Simulation summary

- 4H-carborundum, substitutional gold impurity at the silicon site (site 2 of 2), 1 in 16: r²SCAN lattice parameter a 3.094 angstrom, lattice parameter c 10.22 angstrom, average of the 4 shortest interatomic distances from the doping site 2.133 angstrom, volumetric strain based on volume per atom 2.619 %
- HgCd3MgTe5 [R3m], substitutional arsenic impurity at the tellurium site (next to 3 Cd and 1 Mg), 1 in 20: r²SCAN lattice parameter a 4.603 angstrom, lattice parameter c 56.53 angstrom, average of the 4 shortest interatomic distances from the doping site 2.595 angstrom, volumetric strain based on volume per atom -1.247 %
- HfNbSnS6 [P312]: r2SCAN+D3(BJ) lattice parameter a 6.292 angstrom, lattice parameter c 5.770 angstrom, density 4.890 g cm⁻³, mean nearest-neighbour (NN) spacing 2.499 angstrom, mean spacing of neighbouring layers 5.770 angstrom
- Mo3Ru [Pm-3n]: r²SCAN lattice parameter a 4.957 angstrom
- Zn3Mg2S4Se [I-4m2], substitutional chlorine impurity at the sulfur site (next to 4 Zn), 1 in 12: r²SCAN lattice parameter a 3.952 angstrom, lattice parameter c 28.01 angstrom, average of the 4 shortest interatomic distances from the doping site 2.610 angstrom, volumetric strain based on volume per atom 2.242 %
- Zn2Pt3La2 [P21/m]: GGA-PBEsol lattice parameter a 4.126 angstrom, b-axis length 7.364 angstrom, lattice parameter c 9.614 angstrom
- Cu3AsS4 [I-42m], Zn substituting for As, 1 in 5: r²SCAN lattice parameter a 5.254 angstrom, lattice parameter c 10.48 angstrom, average of the 4 shortest interatomic distances from the doping site 2.307 angstrom, volumetric strain based on volume per atom -0.220 %
- Au8Ti [I4/mmm], substitutional palladium impurity at the gold site (next to 11 Au and 1 Ti), 1 in 24: r²SCAN lattice parameter a 8.858 angstrom, lattice parameter c 3.965 angstrom, average of the 12 shortest interatomic distances from the doping site 2.902 angstrom, volumetric strain based on volume per atom -0.641 %